Simulation summary

| compound | space group | case | method | remark | result |
|---|---|---|---|---|---|
| Sc4CSeS2 | I4/mmm | - | BLYP | doubtful: it includes the strain energy of another functional's geometry | ΔE_f -1.52 eV per atom |
| strontium nickel silicide (SrNiSi3) | I4mm | (1 0 0) face, 12.4 Å thick | DFT (PBEsol) | - | workfunction 3.77 eV |
| TiGe2 | - | (0001) film, about 11 Å thick, with Ta for the outermost Ti | DFT (PBEsol) | - | nearest-neighbor distance averaged over all atoms 2.608 angstrom; out-of-plane distance between the outermost atoms 9.295 angstrom; minimum distance d_min from a substitution site to any atom in the rest of the slab 2.569 angstrom |
| V3Co intermetallic | Pm-3n | Zn_Co center, 1-in-8 replacement | DFT (PBEsol) | - | energy of substitution 1.04 eV |